Cr$_{Ni}$ in Ni (Fm$\bar{3}$m) (1 in every 27 substituted) was studied in OFR2, where its electronic DOS in a window of about ±0.4 eV centered on the Fermi energy equals 1.403 states/eV per atom, its spin polarization near the Fermi level equals -49.87 % and its largest single-site spin moment (m$_{max}$) equals 2.036 μB.
Within AM05, Mg3Zr2 (R-3m) is found to have an electronic DOS in a window of about ±0.4 eV centered on the Fermi energy of 0.800 states/eV per atom.
Within r2SCAN+SOC, Zn$_{In}$ in InMnTi$_{2}$ (P4/mmm) (1 in every 8 substituted) is found to have an electronic DOS in a window of about ±0.4 eV centered on the Fermi energy of 0.512 states/eV per atom.
Within vdW-DF-cx, Bi$_{As}$ (8-fold site) in WAs$_{2}$ (C2/m) (1 in every 24 substituted) is found to have an electronic DOS in a window of about ±0.4 eV centered on the Fermi energy of 0.417 states/eV per atom.
A neutral Ni vacancy in LiNiH3 (Pm-3m) (40-atom cell) was studied in WC, where its electronic DOS in a window of about ±0.4 eV centered on the Fermi energy equals 0.134 states/eV per atom.
Sn$_{Hf}$ (15-fold site) in Hf$_{3}$Se (Cmcm) (1 in every 18 substituted) was studied in optB88-vdW, where its electronic DOS in a window of about ±0.4 eV centered on the Fermi energy equals 0.663 states/eV per atom.
Within PBEsol, PtPdSe$_{4}$ (P2$_{1}$/c) is found to have an electronic DOS in a window of about ±0.4 eV centered on the Fermi energy of 0.578 states/eV per atom, an arithmetic mean of the Voigt and Reuss shear moduli of 29.39 GPa, a Hill Young's modulus E$_{H}$ of 81.05 GPa, a Poisson's ratio (Hill) of 0.379, an isotropic aggregate V$_{P}$ of 4.119 km/s and a transverse wave speed c$_{T}$ in a polycrystalline solid of 1.820 km/s.
Within r2SCAN, neutral V$_{Ni}$ in NiIr$_{3}$ (Pmmm) (32-atom simulation cell) is found to have an electronic DOS in a window of about ±0.4 eV centered on the Fermi energy of 1.086 states/eV per atom.
Within HSE06, Cl substituting for S in CsYbS2 (P63/mmc) (1 in 16) is found to have an electronic DOS in a window of about ±0.4 eV centered on the Fermi energy of 0.578 states/eV per atom.
Within PBEsol, Cl substituting for Te in PtTe2 (P-3m1) (1 in 18) (remark: doubtful: it relaxed to a cell whose proportions differ from the given one's by over 8%) is found to have an electronic DOS in a window of about ±0.4 eV centered on the Fermi energy of 0.414 states/eV per atom.
Within r2SCAN, Ag$_{Ru}$ in Co$_{2}$RuHfB (P2/m) (1 in every 6 substituted) is found to have an electronic DOS in a window of about ±0.4 eV centered on the Fermi energy of 0.415 states/eV per atom, a spin polarization near the Fermi level of -12.58 %, a net spin magnetization integrated over the cell of 4.155 μB and a largest single-site spin moment (m$_{max}$) of 0.697 μB.
Within PBEsol, Ti3Fe4Ga (P4/mmm) (remark: doubtful) is found to have an electronic DOS in a window of about ±0.4 eV centered on the Fermi energy of 0.734 states/eV per atom.
Au$_{Ni}$ (next to 3 Fe and 9 Ni) in Ni$_{8}$Co$_{3}$Fe (P$\bar{3}$1m) (1 in every 24 substituted) was studied in PBEsol, where its electronic DOS in a window of about ±0.4 eV centered on the Fermi energy equals 1.103 states/eV per atom, its spin polarization near the Fermi level equals -63.59 % and its largest single-site spin moment (m$_{max}$) equals 2.731 μB.
Within r2SCAN+SOC, N$_{C}$ (site 2 of 3) in NbSi$_{4}$C$_{5}$ (I$\bar{4}$m2) (1 in every 25 substituted) is found to have an electronic DOS in a window of about ±0.4 eV centered on the Fermi energy of 0.307 states/eV per atom.
A neutral Pt vacancy in CaLa2Pt2 (P4/mbm) (30-atom cell) was studied in r2SCAN, where its electronic DOS in a window of about ±0.4 eV centered on the Fermi energy equals 0.833 states/eV per atom.
Within r2SCAN+SOC, In$_{Pt}$ in Al$_{3}$Pt$_{2}$ (P$\bar{3}$m1) (dopant: In, 5.56%) is found to have an electronic DOS in a window of about ±0.4 eV centered on the Fermi energy of 0.149 states/eV per atom.
Within LDA+SOC, HfNb7C6Si2 (P3m1) is found to have an electronic DOS in a window of about ±0.4 eV centered on the Fermi energy of 0.405 states/eV per atom.
Al$_{2}$PtSrSi (I4mm) was studied in SG4, where its electronic DOS in a window of about ±0.4 eV centered on the Fermi energy equals 0.355 states/eV per atom.
Within LDA, Au$_{Co}$ in CoLa (R$\bar{3}$m) (1 in every 14 substituted) is found to have an electronic DOS in a window of about ±0.4 eV centered on the Fermi energy of 1.503 states/eV per atom.
Bi$_{Sb}$ (9-fold site) in Ti$_{2}$SiSb$_{3}$ (P$\bar{4}$m2) (1 in every 12 substituted) was studied in r2SCAN+rVV10, where its electronic DOS in a window of about ±0.4 eV centered on the Fermi energy equals 0.382 states/eV per atom.
Within HISS, Al$_{8}$Cu$_{2}$IrRu (C222) is found to have an electronic DOS in a window of about ±0.4 eV centered on the Fermi energy of 0.298 states/eV per atom.
Within r2SCAN, neutral V$_{Si}$ (site 5 of 5) in Mo$_{4}$Ge$_{3}$Si$_{5}$ (P4mm) (48-atom simulation cell) is found to have an electronic DOS in a window of about ±0.4 eV centered on the Fermi energy of 0.259 states/eV per atom.
Within PBEsol, neutral Si$_{Pt}$ in PtCa$_{2}$Si (R3m) (28-atom simulation cell) is found to have an electronic DOS in a window of about ±0.4 eV centered on the Fermi energy of 0.656 states/eV per atom.
CrMo$_{4}$V$_{8}$ (C2/m) was studied in r2SCAN, where its electronic DOS in a window of about ±0.4 eV centered on the Fermi energy equals 1.032 states/eV per atom.